Within rev-vdW-DF2, a (0 0 1)-oriented surface of NiBi$_{2}$ (Pa-3, cubic) (d$_{slab}$ = 9.7 Å) is found to have a N(E) within ~0.2 eV of E$_{F}$ of 0.551 states/eV per atom.
Cu substituting for Mg in MgPtO3 (R3c) (1 in 8) was studied in r²SCAN, where its reflectivity at 589 nm equals 32.87 %, its n(589 nm) equals 3.617, its n(193 nm) equals 1.226 and its extinction coefficient at 193 nm equals 1.207.
Ag2CdGeSeTe3 (Cm) was studied in GGA-PBEsol, where its atomic volume equals 29.6 Å^3/atom.
Within BEEF-vdW, a (1 1 0)-oriented surface of WPt$_{5}$Cu$_{4}$ (P4/mmm, tetragonal) (d$_{slab}$ = 7.8 Å) (remark: doubtful: it includes the strain energy of another functional's geometry) is found to have a surface formation energy of 1.90 J m⁻².